Calculated properties

product adduct in the gas-phase ligand-exchange reaction of Co(CH2CHCH2)(CO)3 with SiCl4 to give CoCl(CO)3 and SiCl3CH2CHCH2, spin multiplicity 1 by ωB97M-V//ωB97X-D3(BJ) (ωB97X-V for some structures) (remark: not checked against measurements) → enthalpy at 298 K relative to the separated reactants -6.3 kJ/mol
single Ti atom adsorbed on the Ag(111) surface at a biaxial tensile strain of 3% by r²SCAN+rVV10 → distance to the nearest Ag atom (at the easiest hop's saddle) 2.67 Å, height above the clean surface's outermost atom (at the easiest hop's saddle) 2.02 Å, Bader charge (at the easiest hop's saddle) 0.83 e, magnitude of its Hirshfeld spin moment (at the easiest hop's saddle) 2.36 μB
TiN (Fm-3m), Y migration by the vacancy mechanism, on Ti's site, paired with a vacancy of Ti by RPBE on r²SCAN geometries (remark: not checked against measurements; activation energies built on it missed their lab check) → migration barrier (in all three dimensions) 3.37 eV, top of the highest hop in which the guest moves (above the lowest guest-vacancy pair) 3.37 eV
c-BN, Ar_i center by r²SCAN with HSE06 band edges (remark: the carriers may be the host's own; a lower state may be missing; the host's gap may be too narrow; not converged with the cell's size) → transition level above valence band (+1/0) 3.28 eV, transition level below conduction band (+1/0) 2.51 eV, transition level above valence band (0/-2) 5.02 eV, transition level below conduction band (0/-2) 0.77 eV
gas-phase reaction Hf(CH3O)(MeCp)2(CH3) + cyclo[CH2SiH2CH2SiH2] → Hf(CH2SiH2CH2SiH2OCH3)(MeCp)2(CH3), second reactant: a molecular model of a carbosilane ring of two Si; surface modeled: a low-k organosilicate by r²SCAN-D4//ωB97X-D3(BJ) (remark: not checked against measurements; part of the path wasn't followed, so the barrier may be higher) → transition-state enthalpy at 298 K (relative to the separated reactants, singlet path) 80.2 kJ/mol
free-standing (100) slab of nonpolar orthorhombic (Pbcn) ZrO2 with 6 cation layers, Miller indices referred to a 5.0 × 5.6 × 5.2 Å cell, 1 HF adsorbed per 29 Å² surface cell on each side by r²SCAN+rVV10 (remark: not checked against measurements; the Pbcn crystal isn't quite a minimum; the bare film is only metastable; sensitive to the arrangement of H) → change in ionisation energy from the bare film (from the bulk band edge, mean of both faces) 0.57 eV
adsorbate-free Ru(10-10) surface, ordered monolayer of the carboxylic acid C9H18O2 (R-COOH → RCOO* + ½ H2, R = octyl), 3.49 molecules/nm², 2 per cell by optB88-vdW on rev-vdW-DF2 geometries (remark: not checked against measurements; noisy by about 0.05 eV) → work function of the uncoated surface 5.04 eV
cubic Pt (Fm-3m), open step along [11-2] on the (111) surface, unreconstructed monolayer-high step modeled by a (354) vicinal slab with 11.1 Å terraces, site-averaged over Pt having 9 neighbors within a radius of 3.32 Å by GGA-PBEsol → outward displacement from the bulk site (normal to the vicinal surface) -0.01 Å, mean change in its bond lengths from the bulk -0.7 %, centre of its occupied d states (relative to the Fermi level) -2.81 eV